Computed values

When IrNbO6Sr2 in Fm-3m, #225 is calculated with HSE06 hybrid DFT, the E_f is -2.51 eV atom⁻¹.